formula, space group, theory, average volume per atom [Å^3/atom]
CeNi4Sn, Cmmm, DFT-PBE, 16
PbFe2ZrO6, #146, SevenNet-l3i5 (machine-learned potential), 13